First-principles data

Q: What does HSE06 hybrid DFT give for RbPdF3 (R-3m)?
A: The theoretical smallest valence-to-conduction band separation at the same k-point is 3.90 eV, the density is 4.77 g/cm3 and the energy relative to competing phases is 47 meV per atom.
In the lab, RbPdF3 (cubic perovskite, Pm-3m) shows a density of 5.16 g/cm³ (single crystal, pycnometry).

Task: estimate the r2SCAN meta-GGA result for La2CuBr (No. 166).
Answer: mean atomic volume 29.7 Å^3/atom

Q: What does r2SCAN+rVV10 give for SrInAlSe4 (No. 40)?
A: The density is 4.66 g/cm3 and the cohesive energy per atom is 4.06 eV/atom.

Q: What does r2SCAN meta-GGA give for Al3PSe3 (No. 9)?
A: The mean atomic volume is 23.5 Å^3/atom.

Q: What does r2SCAN meta-GGA give for SbAs2 (P-3m1)?
A: The bulk modulus K is 34 GPa.

Q: What does HSE06 hybrid DFT give for BaCu2P4 (No. 139)?
A: The theoretical VBM–CBM gap is 0.00 eV.

Q: What does r2SCAN meta-GGA give for CsIrAuAs (No. 129)?
A: The formation energy per atom is -0.43 eV/atom.

Q: What does DFT (PBE) give for Sr2CrN3 (No. 2)?
A: The density is 4.71 g/cm3, the energy relative to competing phases is -31 meV per atom and the cohesive energy per atom is 4.79 eV/atom.